ordered ZnBeSe1.5S0.5 (space group C2) by HSE06 with spin-orbit coupling where it matters, averaged at 300 K, over all directions => mean hole mass in HSE06 0.57 mₑ
LiAc3MnO6 (space group R-3c) by r²SCAN0 => calculated band gap 5.28 eV
yttrium(III) selenide (space group Ia-3) by r2SCAN => volume 29.1 Å³/atom
Ru3GaGe2 (space group P-3m1) by r2SCAN => bulk modulus 232 GPa
Mo7N13 (space group R3m) by r²SCAN+rVV10 => density 7.50 g/cm³, energy above competing phases 34 meV/atom, cohesive energy 5.70 eV/atom, states at Fermi level 0.05 per eV per atom
TlZr2AsSe2 (space group P-3m1) by r²SCAN+rVV10 => density 7.26 g/cm³, energy above competing phases 17 meV/atom, cohesive energy 5.04 eV/atom, states at Fermi level 0.26 per eV per atom
Hf2TiO6 (space group P21/c) by r2SCAN => formation energy -3.61 eV/atom
Na3PtO4 (space group P2/c) by r2SCAN => density 5.86 g/cm³, energy above competing phases 8 meV/atom, cohesive energy 3.83 eV/atom